Compound, Symmetry, Method, Result
Mg(0001) [P6_3/mmc] on top of LaGa2(0001) [P6/mmm], -, r2SCAN+rVV10, W_sep 1.74 J/m2; closest atomic contact across the interface 2.75 Å; work function of the film minus that of the substrate -0.486 eV
InOBr on PtSeS, -, HSE06 with r2SCAN's spin-orbit shift, calculated band gap Eg of the bottom layer 2.11 eV; calculated band gap Eg of the top layer 3.65 eV
Hf3Si2(111) [P4/mbm] on top of YPtSb(110) [F-43m], -, r2SCAN+rVV10, closest atomic contact across the interface 2.42 Å; interface dipole 0.280 eV
Hf4N3, R3m, DFT (r2SCAN), mean atomic volume 13.2 Å³/atom
CsGeI3(11-20) [R3m]/BaBiO3(111) [C2/m] heterojunction, -, r2SCAN+rVV10 with HSE06 band edges, ΔEv (film relative to the substrate) 0.830 eV; ΔEc (film relative to the substrate) 1.31 eV
Ti8C5(01-12) [R-3m] on top of TiC(100) [Fm-3m], -, r2SCAN+rVV10, W_sep 4.64 J/m2; closest atomic contact across the interface 2.04 Å; work function of the film minus that of the substrate -0.560 eV
C2/m MnPS3(001) on P63mc AlN(10-10), -, r2SCAN+rVV10 with HSE06 band edges, ΔEv (film relative to the substrate) -0.0595 eV; ΔEc (film relative to the substrate) -2.72 eV
I-42m Ag2ZnSnS4(103) on R-3m MgB9N(01-15), -, r2SCAN+rVV10 with HSE06 band edges, ΔEv (film relative to the substrate) 0.354 eV; ΔEc (film relative to the substrate) -0.675 eV